DFT results

wurtzite zinc(II) oxide in P6₃mc, complex of a vacancy on the Zn sublattice and N on the O site (VZn–NO), spin magnetic moments of 2 and 1 μB in charge states +1 and 0, respectively, metastable in charge state +1 / HSE06 + one-dimensional multiphonon theory (remark: one charge is never the lowest (negative U); from an extrapolated curve; such values missed their lab check badly, and real capture can be far faster) / direct multiphonon capture cross-section at 300 K (hole capture at charge 0): 6.3e-18 cm² / direct multiphonon capture cross-section at 150 K (hole capture at charge 0): 3.6e-18 cm² / direct multiphonon capture cross-section at 450 K (hole capture at charge 0): 9.7e-18 cm² / direct multiphonon capture coefficient at 300 K (hole capture at charge 0): 5.6e-11 cm³/s / activation energy of the capture cross-section near 300 K (hole capture at charge 0): 0.03 eV
M-phase (P21/c) HfO₂ (-111) film with 6 layers of metal ions and vacuum on both sides, unpassivated slab, 1 La in place of Hf and 1 interstitial H per 44 Å² in-plane cell, dopants in the topmost cation layer / r2SCAN+rVV10 (remark: not checked against measurements) / mean change on doping in the bond vectors of cation layer 1 (counted from the face near the dopants): 0.30 Å / mean change on doping in the bond vectors of cation layer 2 (counted from the face near the dopants): 0.07 Å / mean change on doping in the bond vectors of cation layer 3 (counted from the face near the dopants): 0.02 Å / mean change on doping in the bond vectors of cation layer 4 (counted from the face near the dopants): 0.01 Å / mean change on doping in the bond vectors of cation layer 5 (counted from the face near the dopants): 0.01 Å / mean change on doping in the bond vectors of cation layer 6 (counted from the face near the dopants): 0.01 Å
chd adsorbed on Ir(111) precovered with 1.9 (MeCp) per nm², 1.61 nm² cell, chd: 1,3-cyclohexadiene / optB88-vdW//rev-vdW-DF2 (remark: the same calculation in rev-vdW-DF2 missed its lab check on clean surfaces; the clean surface's cell may differ in width) / change in adsorption energy from the clean surface (positive if weaker): 0.27 eV
baddeleyite (zirconium dioxide), complex of an interstitial F atom and Nb on the Zr site (Fᵢ–Nb_Zr), charge -2, spin 1, about C1 symmetry, nucleus: O with 2 Zr at 2.04 to 2.10 Å, 1 Nb at 2.18 Å and 1 F at 2.30 Å, 2.18 Å from the atom with the most spin / HSE / isotropic ¹⁷O hyperfine coupling a: 0.71 MHz / axial ¹⁷O hyperfine coupling b (A∥ = a + 2b): 1.38 MHz / quadrupole coupling eQVzz/h of ¹⁷O: 2.75 MHz / field-gradient asymmetry η: 0.05 / net spin on the atom (in its Voronoi cell): 0.042 electrons / net p spin on the atom (in its PAW sphere): 0.007 electrons